First-principles data

compound & space group & theory & E$_{f}$ [eV/atom] \\
\hline
tetragonal InLa$_{2}$Sn & P4/mmm, no. 123 & DFT-HSE06 & -0.7 \\
hexagonal AgGaTi$_{6}$ & P$\bar{6}$m2, no. 187 & DFT-PBEsol & -0.1 \\